- O vacancy with 2 added H near the a-SiO₂/a-InGaZnO₄ interface (model 2), 6.6 Å from interface 1 on the amorphous InGaZnO₄ side: r2SCAN (remark: one site in one model; the passivant doesn't stay bonded at the defect; includes a wider rearrangement of the stack; an unsure charge correction; not checked against measurements) E_bind(2 H) referenced to free atoms, positive for binding, at EF = EC of a-InGaZnO₄ 8.57 eV